Calculated properties

DFT (r2SCAN) run on Si_Ga defect near the interface between amorphous Al₂O₃ and the amorphous InGa₃Zn₂O₈ beneath it, within a-InGa₃Zn₂O₈, 0.3 Å beyond interface 1, first shell of 4 O (remark: one site in one model; shallow levels aren't counted) finished: stable charge across the gap of amorphous InGa3Zn2O8 = 1 e
HISS run on Hf_Ga defect near the interface between amorphous HfO₂ and the amorphous InGa₃Zn₂O₈ beneath it, within a-InGa₃Zn₂O₈, 6.2 Å beyond interface 1, first shell of 5 O (remark: one site in one model; shallow levels aren't counted) finished: stable charge across the gap of amorphous InGa3Zn2O8 = 1 e